Calculated properties

trigonal RbIrPoO₆ in P312, No. 149, (112̄0) surface, 5.5 Å film | GGA-PBEsol | E_surf 0.35 J/m^2
triclinic silver thallium tin chloride (AgTlSn₂Cl₆) in P1, No. 1, neutral missing tin atom (v_Sn) (6-fold site), 30-atom cell, from the pure elements | r²SCAN (remark: doubtful: it includes the strain energy of another functional's geometry) | formation energy 1.29 eV
tetragonal Zr-Pd compound ZrPd₃ in I4/mmm, No. 139 | EAM (force field) | GH 24.08 GPa | Young's modulus (Voigt–Reuss–Hill average) 68.80 GPa | elastic constant C11 167.2 GPa | elastic constant C12 155.6 GPa | elastic constant C13 155.1 GPa | elastic constant C33 177.6 GPa
K2AgVCl6 in P-3m1, (10-10) surface, 5.9 Å film | r²SCAN | ionization energy 5.31 eV
LaRuSn in C2/m, neutral Ru vacancy, 36-atom cell, from the pure elements | HSE06 (remark: doubtful: it includes the strain energy of another functional's geometry) | formation energy 0.47 eV
In2Al3P3Sb2 in R3m, Mg substituting for In (next to 1 P and 3 Sb), 1 in 8 | r2SCAN+D3(BJ)-ATM (remark: doubtful: the moment doesn't fit the electron count, so bands are partly filled on this k-mesh) | net spin magnetic moment per cell 0.549 μB | highest spin magnetic moment among all atomic sites 0.069 μB
SrCuIn3 in I4mm, (100) surface, 9.0 Å film | r2SCAN+SOC (remark: doubtful: it includes the strain energy of another functional's geometry) | E_surf 0.77 J/m^2
Sr4BiP2 in I-42d, Sn substituting for Bi, 12.5% Sn | HSE06 | electronic DOS in a window of about ±0.4 eV centered on the Fermi energy 0.558 states/eV per atom
orthorhombic Ti-Sn compound Ti₂Sn in Pnma, No. 62, (001) surface, 4.3 Å film | r²SCAN | theoretical E_gap 0.00 eV
orthorhombic Pt-Ag-Cu-Al compound Pt₃AgCu₂Al₂ in Pmmm, No. 47 | GGA-PBEsol | electronic DOS in a window of about ±0.4 eV centered on the Fermi energy 0.250 states/eV per atom
tetragonal Ru-Co-Al compound Ru₃CoAl₄ in I4/mmm, No. 139, (100) surface, 10.4 Å film | vdW-DF-cx (remark: doubtful: it includes the strain energy of another functional's geometry) | E_surf 2.79 J/m^2
Ca4Ag2InGa in R-3m, (11-20) surface, 7.8 Å film | HSE06 | work function Φ 3.34 eV
rhombohedral hafnium zirconium nitride (HfZr₂N) in R3̄m, No. 166 | HSE06 | electronic DOS in a window of about ±0.2 eV centered on the Fermi energy 0.704 states/eV per atom | average vF 3.822 10⁵ m/s
monoclinic ordered MoS₁.₂₅Te₀.₇₅ in Pm, No. 6, selenium-on-tellurium substitution (Se_Te) (site 1 of 3), 1 in 6 | evGW0@r2SCAN | theoretical max. energy gap near EF 1.103 eV | theoretical energy gap between occupied and unoccupied states 1.103 eV
Zn3SSe2 in I-4m2, (100) surface, 3.9 Å film | r2SCAN+D4 | electron affinity 3.12 eV
monoclinic lithium osmium oxide (Li₃OsO₄) in C2/m, No. 12 | GGA-PBEsol (remark: not the ground state) | volume per atom 8.8 Å3/atom
Sc2PBi in P63/mmc, (11-20) surface, 5.7 Å film | PET-OMat-S (machine-learned potential) | E_surf 1.09 J/m^2
Nb8RuAl3C4 in Imm2, neutral C vacancy (site 2 of 2), 32-atom cell, from the pure elements | r2SCAN+SOC (remark: doubtful: it includes the strain energy of another functional's geometry) | formation energy 2.78 eV
CuAl2-type AgIn₂, hafnium-on-silver substitution (Hf_Ag), 1 in 8 | r²SCAN | electronic DOS in a window of about ±0.4 eV centered on the Fermi energy 0.417 states/eV per atom
trigonal ordered Hf₀.₅Ti₀.₅As₀.₅P₀.₅ in P3̄m1, No. 164, germanium-on-arsenic substitution (Ge_As), 1 in 8 | HSE06 | substitution energy 1.16 eV
tetragonal CeCr₂CSi₂ in P4/mmm, No. 123, neutral missing cerium atom (v_Ce), 24-atom cell, from the pure elements | PET-OMat-S (machine-learned potential) | formation energy 4.20 eV
HfPtS2Se2 in P-3m1, Sb substituting for Se, 1 in 8 | HSE06 (remark: doubtful: a hybrid seldom loses a moment, so this one has probably kept a false state from its start) | theoretical max. energy gap near EF 0.366 eV | theoretical energy gap between occupied and unoccupied states 0.000 eV | net spin magnetic moment per cell 0.000 μB | highest spin magnetic moment among all atomic sites 0.000 μB
orthorhombic ordered PbSe₀.₂₅Te₀.₂₅S₀.₅ in Cmmm, No. 65 | GGA-PBEsol | volume per atom 28.3 Å3/atom
tetragonal MgCuAgTiS₄ in I4̄, No. 82 | AM05 | directionally averaged hole effective mass (harmonic mean) 1.194 mₑ | enthalpy of mixing ΔH_mix from the I4̄ end members MgAg₂TiS₄ and MgCu₂TiS₄ -1.503 meV per atom | elastic constant C11 84.41 GPa | elastic constant C12 61.20 GPa | elastic constant C13 64.52 GPa | elastic constant C33 83.11 GPa